Computed values

Crystal, Symmetry, System, Functional, Remark, Static relative permittivity, measured
zinc-blende CdS, F-43m, -0.75% biaxial strain in the (111) plane, PBEsol, doubtful, 9.8, unstrained CdS (P63mc): static permittivity = 9.5 (298 K)
w-boron nitride, -, uniaxial [11-20] strain of +1.5%, PBEsol, -, 6.9, "unstrained BN (phase not stated): static permittivity = 4.2 (ceramic, 298 K, at 1 MHz)"
α-calcium difluoride, -, +6.75% shear deformation between [001] and [110], revPBE, -, 10.2, "unstrained CaF2 (fluorite, Fm-3m): static permittivity = 6.8 (298 K, colourless)"
NaCl (common salt), "P63/mmc, hexagonal", -, PBE, -, 7.0, "NaCl (halite, Fm-3m): static permittivity = 5.9 (100 Hz to 10 MHz)"
Al3P2As, "Imm2, orthorhombic", -, r2SCAN+D3(BJ)-ATM, -, 9.7, -
rutile SnO2, P42/mnm, -, PBEsol, doubtful, 12.3, static permittivity = 13 (298 K)
LaLuO3 (lanthanum lutetium oxide), "P3m1, trigonal", -, PBEsol, -, 21.1, "LaLuO3 (perovskite, Pnma): static permittivity = 22 (single crystal)"
Nb2O5 (diniobium pentoxide), "Pbam, orthorhombic", uniaxial [010] strain of +1%, r2SCAN, -, 19.7, unstrained Nb2O5 (amorphous): static permittivity = 41.4 (ac value)